Q: What does r²SCAN+rVV10//rev-vdW-DF2 give for H(ads) on Ir(100) (remark: the same calculation in rev-vdW-DF2 missed its lab check)?
A: The formation energy (against H2(g)) is -0.79 eV.